Calculated properties

Compound & Case & Method & Remark & Result \\
\hline
SiOCH, modeled as methylated amorphous SiO$_2$ with 2.8 Si-CH$_3$ and 1.4 OH per nm² & reaction Ru(chd)(CO)3 → Ru(chd)(CO)2* + CO (Ru(chd)(CO)3 = tricarbonyl(1,3-cyclohexadiene)ruthenium) at a full inhibitor layer of bis(dimethylamino)dimethylsilane (bound by SiMe2(NMe2)2 + H* → SiC4H12N* + C2H7N; 0.7 per nm²), cell footprint 1.45 nm² & HSE06-D3(BJ)//r²SCAN+rVV10 & not checked against measurements; a spectator ligand has slipped on or left its metal; from a constrained structure, not a true saddle; one patch of a glass that a learned potential made; the constraint may raise the top; the slab may have a lower form; the true top may be higher & saddle-point energy relative to the isolated reactants 1.59 eV; reaction barrier from the adsorbed state 2.29 eV; change in transition-state energy due to the inhibitor (inhibited − uninhibited, most favorable site on each) 0.67 eV \\
Si(100)(2×1) with two F atoms per dimer (one on each Si) & etch step (*Ge)(*Si)SiF2 + HF(g) → (*Ge)SiF3 + *SiH (HF breaking the Si-Si back bond; once the site has reacted with 1 F2; Ge in place of one of the site's Si neighbours), computational cell spanning 1.18 nm² in the surface plane & HSE06-D3(BJ)//r²SCAN+rVV10 & r2SCAN+rVV10 missed its lab check on barriers & activation energy E$_a$ with respect to the adsorbed reactant state 1.53 eV; ΔE$_{TS}$ vs. isolated reactants 1.27 eV; reverse activation energy 2.33 eV; largest energy rise from any state to a later one on the reaction profile (overall barrier) 1.53 eV \\